{"formula": "PtCu3Al6", "sg": "P3m1, #156", "case": "neutral Al on the Cu site (AlCu) (site 2 of 3), supercell size: 30 atoms", "xc": "optB88-vdW", "D(E) averaged from about 0.4 eV below to about 0.4 eV above EF [states/eV per atom]": 0.277}